Calculated properties

Hf4Al3 [P6/mmm]
functional: optB88-vdW//rev-vdW-DF2
remark: not checked against measurements
harmonic formation free energy at 200 °C: -0.365 eV per atom
harmonic formation free energy at 300 °C: -0.361 eV per atom
harmonic formation free energy at 400 °C: -0.357 eV per atom

amorphous SiO2 bearing 4.1 OH groups per square nanometer, Cl atom (in AlCl2; bonded to Al; accepting 2 H bonds from O) of the adsorbed product of the step O-H* + AlCl3 → O-AlCl2* + HCl, coverage = 0.69/nm2
functional: r2SCAN+rVV10
remark: one small patch, and a learned potential made the glass; the surface is metastable, as it has a lower form; the product may have lower forms
interatomic distance between bonded Cl and Al atoms: 2.14 Å
minimum H-to-acceptor distance in H-bonds accepted from oxygen donors: 2.34 Å
height along the surface normal, measured from the adsorbate-free slab's topmost heavy atom: 1.5 Å

t-Hf0.5Zr0.5O2:Er (P42/nmc) with 6.25% Er on the cation sublattice and 1.56% charge-compensating V_O on the O sublattice, epitaxial constraint: polar phase (111), biaxial strain +2%, orientation of lowest energy for this phase, 1 SQS, Hf15Zr15Er2O63
functional: r2SCAN+rVV10
remark: not checked against measurements; the tetragonal cell is distorted, and is tetragonal only on average
smallest pseudocubic lattice constant: 5.105 Å
intermediate pseudocubic lattice parameter: 5.126 Å
longest pseudocubic lattice constant: 5.224 Å

Pd adatom on a freestanding 2H-MoSe2 monolayer
functional: HSE06
remark: such sites, shapes and spins missed their lab check
M_tot (spin only, q = +1): 1 μ_B
shortest Pd–Se interatomic distance at charge +1: 2.45 Å
Δz of Pd above the outermost atomic plane (q = +1): 1.64 Å
Bader net charge on palladium in charge state +1: 0.31 e
M_tot (spin only, q = 0): 0.0 μ_B
shortest Pd–Se interatomic distance at charge 0: 2.44 Å

Σ9 (5 5 11)/(1 1 13)[1-10] asymmetric tilt grain boundary in diamond-cubic Si
functional: r2SCAN
remark: a lower structure may exist
shortest distance between two silicon atoms: 2.31 Å

gas-phase dissociation Ni(CO)(CNMe) → Ni(CNMe) + CO, CNMe: methyl isocyanide
functional: ωB97M-V//ωB97X-D3(BJ)
remark: not checked against measurements
bond cleavage energy at 0 K: 1.95 eV

Nb-doped monoclinic Hf0.5Zr0.5O2 (P21/c) with 12.5% of cation sites doped and charge-compensating cation vacancies on 3.12% of cation sites, zero stress, one Zr14Hf13Nb4O64 special quasirandom structure (SQS)
functional: HSE06
remark: not checked against measurements
smallest pseudocubic lattice constant: 5.120 Å
intermediate pseudocubic lattice parameter: 5.174 Å
longest pseudocubic lattice constant: 5.293 Å

B4 ZnO, cerium substituting for zinc
functional: G0W0 from r2SCAN + r2SCAN relaxation energies
remark: less sure for a partly filled d or f shell; the host's gap may be too narrow; a doubtful quasiparticle; not converged with the cell's size; not checked against measurements
transition level ε(2+/+) measured from the VBM: 1.81 eV

4H-SiC, silicon-site vacancy adjacent to fluorine substituting for carbon, 4H polytype, charge +2, spin 3/2, on the hexagonal site of Si and the quasi-cubic site of C, about Cs symmetry, nucleus: F with 2 Si at 1.89 to 1.90 Å, part of the defect, 3.29 Å from the atom with the most spin
functional: r2SCAN on HSE06 geometries
remark: a state with opposed spins is lower; not HSE06's ground state
N↑ − N↓ in the atom's Voronoi cell: 0.022 electrons

rhombohedral GaInZnO4 [R3m, #160], silicon substituting for indium, modeled as ordered, 1 x 10^20 defects per cm^3 of charge +1, ignoring phonon scattering by free carriers, mean over all directions
functional: r2SCAN + T-matrix and Boltzmann transport
remark: this method missed its lab check on dopants that give free carriers; the defect's scattering is probably a little low; the real, disordered material conducts heat much less well; probably a little high, from the phonon mesh
reduction in lattice thermal conductivity at 300 K: 12 %
300 K thermal resistivity rise due to defects: 5.4 m K/kW

amorphous HfO2 surface bearing 6.7 OH groups per nm², reaction O-H* + Ru(EtCp)2 → O-Ru(EtCp)* + EtCpH (Ru(EtCp)2 = bis(ethylcyclopentadienyl)ruthenium) at a full inhibitor layer of acetylacetone (enol) (bound by Hacac + OH* → C5H7O2* + H2O; 3.3 per nm²), 1.19 nm² slab cell, gas phase at 10 Pa
functional: transition-state theory on rev-vdW-DF2//r2SCAN+rVV10
remark: not checked against measurements; a higher saddle may lie on the way; a surface atom is drawn up, over an unknown barrier; an unconfirmed saddle; crowded by its periodic images; one patch of a glass that a learned potential made; with estimated vibrations
lg(r_net / s⁻¹) per site, competing pathways excluded, T = 150 °C: -43.5
lg(r_net / s⁻¹) per site, competing pathways excluded, T = 250 °C: -35.5
lg(r_net / s⁻¹) per site, competing pathways excluded, T = 350 °C: -30.1

PFCl → PCl + F (gas phase)
functional: ωB97M-V//ωB97X-D3(BJ)
remark: not checked against measurements
bond cleavage energy at 0 K: 4.93 eV

polar dissociation of an isolated FeI(CO)4 molecule to FeI(CO)3⁻ and CO⁺ by electron impact
functional: ωB97M-V//ωB97X-D3(BJ)
remark: not checked against measurements; the double hybrid and the other functionals disagree; a ground state's spin is unsure
thermochemical reaction threshold ΔE(0 K): 12.57 eV

product adduct of Si(OH)(OSiH3)3 and CH3CH2OCH3 resulting from the gas-phase reaction between CH3CH2OH and Si(OCH3)(OSiH3)3, singlet; second reactant: a molecular model of a methoxy group; surface modeled: silica
functional: PBE0-D3(BJ)//ωB97X-D3(BJ)
remark: not checked against measurements
enthalpy minus the summed enthalpies of the isolated reactants, all at 298 K: -53.4 kJ mol⁻¹

an isolated pair of neutral C and Zn atoms, lowest electronic state found, relative to the separate atoms
functional: scalar-relativistic PBE0
remark: not checked against measurements
E_int at R = 1.5 Å: 0.987 eV
E_int at R = 1.6 Å: -0.133 eV
E_int at R = 1.8 Å: -1.114 eV

Mg at the Cu Σ3 (112)[1-10] symmetric tilt GB (fcc), 0.63 nm² per solute atom
functional: RPBE
remark: the same calculation in r2SCAN missed its lab check
lowest segregation energy, referenced to a substitutional site in bulk Cu (negative values favour segregation): -0.29 eV